Calculations on GaPO4 (gallium orthophosphate) [I-4, tetragonal] (+3.6% strain along [110], no Poisson relaxation) with rSCAN (remark: doubtful) yield a harmonic mean of the directional hole effective masses of 5.303 m₀.
Calculations on SnSi5C6 [P3m1] with optB86b-vdW yield a harmonic mean of the directional hole effective masses of 0.622 m₀.
Calculations on ordered W0.5Mo0.5Te2 [P-6m2, hexagonal] (+3% biaxial strain parallel to (0001)) with rev-vdW-DF2 (remark: doubtful) yield a harmonic mean of the directional hole effective masses of 1.096 m₀ and an energy relative to the unstrained structure of 20.20 meV/atom.
With GGA-PBEsol, we obtain for BaPO3 [P21/c] a harmonic mean of the directional hole effective masses of 2.979 m₀.
With revPBE, we obtain for Ge4SnSiN8 [R3m, rhombohedral] (under biaxial strain of +1% in the (0001) plane, other dimensions fixed) a harmonic mean of the directional hole effective masses of 0.757 m₀, an energy relative to the unstrained structure of 3.483 meV/atom and an average in-plane stress (σ_xx + σ_yy)/2 (tensile > 0) of 5.125 GPa.
Calculations on K2CaZrO4 [F-43m, cubic] with GGA-PBE (remark: doubtful) yield a harmonic mean of the directional hole effective masses of 2.554 m₀.
With GGA-PBEsol, we obtain for Ba2HfPbO6 [P4/mmm, tetragonal] (under biaxial strain of +1.5% in the (001) plane, other dimensions fixed) (remark: doubtful) a harmonic mean of the directional hole effective masses of 1.481 m₀.
With GGA-PBE, we obtain for Gd2O2Se [P-3m1] (-2.4% uniaxial strain along [0001]) a harmonic mean of the directional hole effective masses of 0.688 m₀, a highest spin magnetic moment among all atomic sites of 6.770 Bohr magnetons, an energy relative to the unstrained structure of 4.853 meV/atom and a uniaxial stress (+ tensile, − compressive) of -3.404 GPa.
With RPBE, we obtain for 4H-silicon carbide (+1.5% biaxial strain parallel to (0001)) a harmonic mean of the directional hole effective masses of 0.506 m₀, an energy relative to the unstrained structure of 8.310 meV/atom and an average in-plane stress (σ_xx + σ_yy)/2 (tensile > 0) of 8.027 GPa. Measurements on unstrained SiC (4H, P63mc) find a hole mass of 1 m_e (density-of-states).
With SCAN, we obtain for a sheet of ordered WS0.5Se1.5 (uniaxial ΔL/L_0 = +1% along the in-plane direction orthogonal to a shortest lattice vector) a harmonic mean of the directional hole effective masses of 0.387 m₀, an energy relative to the unstrained structure of 1.188 meV/atom and a uniaxial stress (tension positive) of 1.285 N/m.
Calculations on ordered Ge0.125Si0.875C [Pm, monoclinic] with GFN1-xTB (tight binding) yield a harmonic mean of the directional hole effective masses of 1.004 m₀.
With GGA-PBE, we obtain for Mg3Zn5O8 [P3m1] (+3% shear strain between [11-20] and [0001]) a harmonic mean of the directional hole effective masses of 0.907 m₀.
With GGA-PBE, we obtain for sphalerite-type cadmium selenide a harmonic mean of the directional hole effective masses of 0.143 m₀, a Voigt–Reuss–Hill shear modulus of 15.34 GPa, an isotropic Young's modulus in the Voigt–Reuss–Hill (VRH) scheme of 41.38 GPa, an elastic constant C11 of 57.44 GPa and an elastic constant C12 of 39.65 GPa. As measured, CdSe (F-43m) has a Young's modulus of 53 GPa (film, on GaSb (211)B substrate, nanoindentation). As measured, CdSe (P63mc) has a hole mass of 0.6 m_e (density-of-states) and a shear modulus of 15.3 GPa.
With LDA, we obtain for SnSiGeO6 [P1, triclinic] (under biaxial strain of +2.4% in the (010) plane, other dimensions fixed) a harmonic mean of the directional hole effective masses of 3.653 m₀.
With GGA-PBEsol, we obtain for InGa2AlS6 [R3, rhombohedral] a harmonic mean of the directional hole effective masses of 0.613 m₀.
Calculations on Ba3ZrTi2O9 [P4mm, tetragonal] (external pressure of 15 GPa) with GLLB-SC (remark: doubtful) yield a harmonic mean of the directional hole effective masses of 1.538 m₀.